DFT results

| compound | symmetry | system | theory | remark | result |
|---|---|---|---|---|---|
| AlN | F-43m | As substituting for N at an intrinsic stacking fault (ISF) on (111), net charge 0 e | r²SCAN (VASP) | - | relaxation volume at a bulk-like site far from the fault plane 18.0 Å^3 |
| alpha-Al2O3 | R-3c | Ca_Al defect, minimum-energy configuration at every charge state | r2SCAN meta-GGA | not checked against measurements | Ω_rel for q = -1 with EF at the valence-band maximum 12.6 Å^3; V_rel (q = -1, EF = CBM) 4.6 Å^3; rate of change of the formation energy with equibiaxial tensile strain in (001), charge -1, Fermi level at the top of the valence band -473 meV/%; slope of defect formation energy vs. tensile strain, uniaxial stress along [100], charge -1, Fermi level at the valence band edge -167 meV/% |
| β-Si3N4 | P6_3/m | K_i defect, in the lowest-energy configuration along its migration path | r2SCAN meta-GGA | not checked against measurements | Ω_rel for q = +1 with EF at the valence-band maximum 5.7 Å^3; V_rel (q = +1, EF = CBM) 8.0 Å^3 |
| wurtzite GaN | P6_3mc | N_i–O_N complex, minimum-energy configuration at every charge state | DD-r²SCAN | not checked against measurements | relaxation volume in charge state 0 10.2 Å^3; formation energy sensitivity to equibiaxial tensile strain in the (001) plane for the defect with charge 0, ∂E_form/∂ε -106 meV/%; lowest slope of formation energy vs. tensile strain among defect orientations, uniaxial stress along [100], charge 0 -54 meV/%; strain sensitivity of the defect formation energy under [100] uniaxial tensile stress, signed maximum over orientations (q = 0) 2 meV/% |
| C | Fd-3m | Al on C's site, in its lowest form at each charge | HSE06 hybrid DFT | - | Ω_rel for q = -1 with EF at the valence-band maximum 10.1 Å^3; V_rel (q = -1, EF = CBM) 9.3 Å^3; rate of change of the formation energy with equibiaxial tensile strain in (001), charge -1, Fermi level at the top of the valence band -523 meV/%; slope of defect formation energy vs. tensile strain, uniaxial stress along [110], charge -1, Fermi level at the valence band edge -259 meV/% |
| OsAl | Pm-3m | H interstitial migration, rate-limiting transition state for 3D diffusion, H with 3 Os and 2 Al neighbors | r2SCAN meta-GGA | rough, from a coarse k-mesh | V_rel 2.6 Å^3 |
| 3C-SiC | F-43m | Ta on Si's site, in its lowest form at each charge | DD-r²SCAN | not checked against measurements | Ω_rel for q = +1 with EF at the valence-band maximum 7.4 Å^3; V_rel (q = +1, EF = CBM) 7.1 Å^3; rate of change of the formation energy with equibiaxial tensile strain in (001), charge +1, Fermi level at the top of the valence band -145 meV/%; slope of defect formation energy vs. tensile strain, uniaxial stress along [110], charge +1, Fermi level at the valence band edge -77 meV/% |
| GaAs | F-43m | substitutional B on the Ga site at the (111) extrinsic stacking fault, net charge 0 e | r²SCAN (VASP) | - | relaxation volume at a bulk-like site far from the fault plane -21.2 Å^3 |